(001)-oriented monoclinic P21/c Hf₀.₅Zr₀.₅O₂ between two O-ended RuO₂(100) electrodes, short-circuited (8 cation planes thick, ordered alloy, clamped to the polar phase's lattice, twofold axis a along the polar phase's long axis, rutile RuO2 strained to fit the film, abrupt single-domain model, at the narrower of its two interfaces) was studied in r2SCAN+rVV10 (remark: not checked against measurements; the film reconstructed here), where its areal density of contacts from the film's Hf to the electrode's O equals 5.0 per nm², its shortest length of contacts from the film's Hf to the electrode's O equals 2.10 Å, its mean length of contacts from the film's Hf to the electrode's O equals 2.17 Å, its areal density of contacts from the film's Hf to the electrode's Ru equals 7.6 per nm², its shortest length of contacts from the film's Hf to the electrode's Ru equals 2.79 Å and its mean length of contacts from the film's Hf to the electrode's Ru equals 3.34 Å.
Substitutional ruthenium on the zirconium site (RuZr) in monoclinic zirconia [P2₁/c, monoclinic] (charge -1, spin 1/2, about C1 symmetry, nucleus: O with 3 Zr at 2.14 to 2.26 Å and 1 Ru at 2.16 Å, 2.16 Å from the atom with the most spin) was studied in HSE06, where its net p spin on the atom (in its PAW sphere) equals 0.011 electrons.
H diffusion along the Σ3 (112)[1-10] symmetric tilt grain boundary in fcc Al was studied in RPBE (remark: the same calculation in r2SCAN missed its lab check), where its migration barrier of the interstitial H (along [1-10]) equals 0.09 eV and its migration barrier of the interstitial H (along [11-1]) equals 0.26 eV.
substitutional Pd on the W site in amorphous WSi₂ (arithmetic mean over sites) was studied in PBEsol on r2SCAN geometries (remark: not checked against measurements; a learned potential made the glass; sites were chosen for an easy hop of the host's atom), where its binding energy to a neighbouring W vacancy (positive if they attract) equals 0.33 eV, its barrier to hop into a neighbouring W vacancy equals 1.18 eV and its activation energy of the vacancy hop relative to W's own (barrier difference less binding) equals -1.49 eV.
Within HSE06, an O dangling bond (backed by one Si) with added F near the interface of SiO2 on Si(001) (model 3) (5.4 Å deep in a-SiO₂, measured from interface 1) (remark: one site in one model; the site was built around H, so may be tight; a lower structure may be missing; the passivant doesn't stay bonded at the defect; the defect moves or rebonds away from this site; not checked against measurements) is found to have a passivation reaction energy (negative if exothermic) exchanging atoms with F2 molecules (Fermi level at mid-gap of Si) of -1.56 eV and a passivation reaction energy (negative if exothermic) from HF, releasing 1/2 H2 (Fermi level at mid-gap of Si) of 1.35 eV.
The ligand transfer Cl* + CF3COOH → CF3COO* + HCl, which hands CF3COO to a top Hf atom (originally bonded to 4 O and 3 Cl) on chlorine-terminated m-HfO₂(1̄11) with a Cl surface density of 9.2 nm⁻² (1.31 nm² supercell) was studied in rev-vdW-DF2//r2SCAN+rVV10 (remark: r2SCAN+rVV10 missed its lab check on barriers; a far lower form of the product probably exists; a lower path may exist; includes the strain of a crowded layer), where its reverse barrier (from the adsorbed products) equals 0.95 eV.
Within DD-r2SCAN, substitutional nitrogen on the oxygen site (NO) in ordered Hf₀.₅Zr₀.₅O₂ [Pc, monoclinic] (O position, neighbour shell 2 Hf + 2 Zr averaging 2.19 Å, spin moment 1 μB at q = 0, 0 μB at q = -1, metastable at q = 0) (remark: one charge is never the lowest (negative U); such values missed their lab check) is found to have a relaxation energy (charge 0, from the geometry of charge -1) of 1.19 eV, a Huang Rhys factor (charge 0, from the geometry of charge -1) of 34, an effective phonon energy (charge 0, along the 0/-1 configuration coordinate) of 29 meV, a relaxation energy (charge -1, from the geometry of charge 0) of 1.31 eV, a Huang Rhys factor (charge -1, from the geometry of charge 0) of 35 and an effective phonon energy (charge -1, along the 0/-1 configuration coordinate) of 32 meV.
Within HSE06, fluorine incorporated in place of oxygen in an amorphous In-Zn-O network (In-to-Zn ratio of 1 to 2) (at an O site originally bonded to Zn at 1.95 Å, In at 2.15 Å, In at 2.23 Å, Zn at 2.46 Å, In at 2.48 Å) (remark: a learned potential made the glass; not checked against measurements; one site in one model; one of its charges may have a lower form) is found to have a transition level below conduction band (+1/-1) of -1.71 eV.
Within r2SCAN, Ti segregated to the coincidence interface between Cu(111) and Mo(110) (interfacial solute density of one atom per 1.11 nm², 10:8 surface cells in coincidence at 5.3°, molybdenum layer strained by 0.3% and -1.7%) (remark: this method missed its lab check; an idealized interface, with no sites tried inside the Mo; the conductor would break within itself first) is found to have a Rice-Wang change in the work of separation per solute atom (negative if embrittling) (solute on the Cu fracture surface) of 0.46 eV and a change in the work of separation per area (solute on the Cu fracture surface) of 0.07 J/m².
The vacancy–magnesium complex (VO–MgZn) in zincite (zinc oxide) (overall spin moment 0 μB when the defect charge is +2, 1 μB when it is +1) was studied in HSE06 (remark: one charge is never the lowest (negative U); the pair isn't bound at some charges; such energies were too low in their lab check), where its vertical photoionization energy (electron release from charge +1) equals 1.84 eV and its vertical emission energy if radiative (hole capture at charge +1) equals 0.71 eV.
The sulfur–lithium complex (SN–LiGa) in hexagonal gallium nitride (charge 0, spin 1/2, about Cs symmetry, nucleus: S with 3 Ga at 2.23 to 2.25 Å and 1 Li at 2.25 Å, part of the defect, 3.19 Å from the atom with the most spin) was studied in HSE06, where its quadrupole coupling eQVzz/h of ³³S equals 7.89 MHz, its field-gradient asymmetry η equals 0.24, its net spin on the atom (in its Voronoi cell) equals 0.029 electrons, its net s spin on the atom (in its PAW sphere) equals 0.003 electrons and its net p spin on the atom (in its PAW sphere) equals 0.021 electrons.
Within r2SCAN molecular dynamics, one impact of a neutral 35 eV Ar atom on uncovered MgO(100) substrate (incident along the normal, aimed at a point 0.1 Å from the middle of the widest gap between the top atoms, on a line that passes 1.40 Å from O at the top and 1.45 Å from Mg at the top, slab at 0 K, depths below the host's highest atom, negative above it) (remark: one trajectory, not a mean) is found to have a depth of the projectile (at 1 fs) of -3.77 Å, a depth of the projectile (at 6 fs) of -3.12 Å, a depth of the projectile (at 11 fs) of -2.47 Å, a depth of the projectile (at 16 fs) of -1.82 Å, a depth of the projectile (at 21.4 fs) of -1.18 Å and a depth of the projectile (at 25.1 fs) of -0.80 Å.